Computed values

cubic GaMnNi2 (110) [Fm-3m, no. 225], GaMnNi2 termination above GaMnNi2 by r²SCAN => direction-averaged surface stress (tensile positive) 2.9 N/m
Ag4Bi2O5 [Pnna], (001) surface, ending in Bi2O2 over Ag (out of AgO), O (out of AgO) and 2 O, from the bulk band edges by HSE06 => ionization potential 5.09 eV
gray selenium, substitutional P by HSE06 => acceptor ionization energy (0/−) 0.78 eV, (0/−) CTL below the CBM 0.79 eV
hexagonal Mn3Sr4Ge3O15 (11-20) [P63/m, no. 176], 3 O termination above O by r²SCAN => work function φ 6.22 eV
monoclinic zirconia, Zr vacancy neighboring a Ti-for-Zr substitution by HSE06 (remark: the host may rearrange around Ti_Zr–v_Zr(-2); Ti_Zr–v_Zr can rearrange into a lower defect) => metastable (−/2−) CTL above the VBM 1.86 eV, metastable (−/2−) CTL below the CBM 3.35 eV, metastable (2−/3−) CTL above the VBM 2.32 eV, metastable (2−/3−) CTL below the CBM 2.89 eV
tetragonal Al2SiTe (001) [I-42d, no. 122], half a layer of Al termination above SiTe, from the bulk band edges by r²SCAN+rVV10 => ionization potential 5.19 eV
monoclinic V2SnSrO8 [C2/c, no. 15], N-for-O substitution, 8f site at (0.23, 0.23, 0.21) by DD-RSH-CAM => (3+/2+) CTL above the VBM 1.24 eV, (3+/2+) CTL below the CBM 5.65 eV, acceptor ionization energy (0/−) 3.77 eV, (0/−) CTL below the CBM 3.11 eV
tetragonal Bi2GdO4Cl (102) [P4/mmm, no. 123], O termination above O and Bi by r²SCAN => atom-projected moment m of the Gd atoms closest to the surface 6.86 μB